First-principles data

1. free-standing Hf₀.₅Zr₀.₅O₂ slab (parent phase: polar orthorhombic Pca21, orientation: (011), cation layers: 4), polar axis along c, alternating Hf and Zr planes, 3 H₂O adsorbed on each surface and 1 H⁺ transferred from the positive to the negative surface per 37 Å² cell: r2SCAN+rVV10 (remark: not checked against measurements; the bare film is only metastable) reaction energy ΔE_rxn for H₂O uptake (per cell, bare-film reference, negative if downhill) -10.002 eV
2. free-standing ZrO₂ slab (parent phase: polar orthorhombic Pca21, orientation: (100), cation layers: 6), polar c axis, 1 O replaced with F (2 F per O) on each face of a 26 Å² surface cell: r2SCAN on r2SCAN+rVV10 geometries (remark: not checked against measurements; the bare film is only metastable) E(products) − E(reactants) per O replaced by 2 F when the clean slab reacts with HF and liberates H₂O -2.619 eV
3. (111)-cut slab of r-phase (R3) HfO₂ with 5 cationic layers and vacuum on both sides, indexed on a 5.1 × 5.1 × 5.1 Å cell, with 2 × (O replaced by NH) on each face per 44 Å² cell, faces named by its polarization as cut: PBEsol on r2SCAN+rVV10 geometries (remark: not checked against measurements; the film left that phase as it relaxed, and what it became depends on the search; rough, as the bare film leaves this phase) formation energy per NH replacing one O of the pristine slab, using NH₃ and producing H₂O (negative if favorable) 0.940 eV
4. a free-standing (0001) film of 6 cation layers cut from wurtzite (P63mc) AlN, 2×2 cell, with 2 × (NH2⁻ added on the positive face and H⁺ added on the negative face) per 33 Å² cell: PBEsol on r2SCAN+rVV10 geometries (remark: not checked against measurements; unsure, as the film's gap is nearly or fully closed in r2SCAN+rVV10; includes the effect of the field from its faces' net charge; the bare film is only metastable) NH₃ uptake energy of the bare film, normalised to the number of charge pairs placed on its faces (negative if favourable) -4.880 eV